Calculated properties

We ran r²SCAN on ordered Ba$_{2.5}$Sr$_{0.5}$MgSi$_{2}$O$_{8}$ (C2) and found that its ρ is 5.01 g/cm3, its energy above the lowest-energy combination of other phases is 25 meV atom⁻¹ and its atomization energy per atom is 6.04 eV/atom. We ran r²SCAN on Y$_{2}$PdGa (Imma) and found that its ρ is 6.34 g/cm3, its energy above the lowest-energy combination of other phases is 30 meV atom⁻¹, its atomization energy per atom is 4.61 eV/atom and its N(E$_{F}$) is 0.78 per eV per atom.